First-principles data

amorphous SiO2 with a surface Si-CH3 density of 4.1 nm⁻², N atom (bonded to 3 C; one of 2 alike) of intact adsorbed 1,3-dimethylimidazol-2-ylidene, θ = 0.69 nm⁻² by HSE06 ΔSCF on r2SCAN+rVV10 geometries (remark: its lab check passed, but had no case like this; one small patch, and a learned potential made the glass) -> N 1s XPS peak position on a binding-energy scale zeroed at the adsorbate-free surface's vacuum level and calibrated with one measured line 406.59 eV
hydroxylated m-HfO2(-111) with terminal and bridging OH coverages of 2.3 and 2.3 nm⁻², N atom (bonded to 2 H and C, and to Hf of the surface) of intact adsorbed (3-aminopropyl)triethoxysilane, θ = 0.76 nm⁻² by r2SCAN ΔSCF on r2SCAN+rVV10 geometries (remark: its lab check passed, but had no case like this; partly dissociated, with a bond stretched by over 18%; a bond of the surface opens) -> N 1s XPS peak position on a binding-energy scale zeroed at the adsorbate-free surface's vacuum level and calibrated with one measured line 404.96 eV
bare (0001)-oriented β-Si3N4 surface, surface N atom (bonded to 2 Si, and to Hf of the adsorbate; 0.2 Å below the adsorbate-free surface's top heavy atom; one of 3 alike) beside intact adsorbed Hf(NMe2)4, θ = 0.67 nm⁻² by PBEsol ΔSCF on r2SCAN+rVV10 geometries (remark: its lab check passed, but had no case like this; the surface is metastable, as it has a lower form; partly dissociated, with a bond stretched by over 18%) -> N 1s XPS peak position on a binding-energy scale zeroed at the adsorbate-free surface's vacuum level and calibrated with one measured line 402.20 eV, N 1s binding energy shift relative to the substrate peak -0.61 eV
AlN(0001) slab with a mixed top termination of 75% Al–NH2 and 25% Al–NH3, surface N atom (bonded to 3 H and Al; donating 3 H bonds to N; level with the surface's top heavy atom; one of 3 alike) by r2SCAN ΔSCF on r2SCAN+rVV10 geometries (remark: its lab check passed, but had no case like this; the slab has an unscreened polarization field) -> N 1s ionization potential (IP, relative to vacuum, aligned to one experimental line) 403.39 eV, final-state (screening) contribution to the N 1s binding energy shift from the substrate line 1.21 eV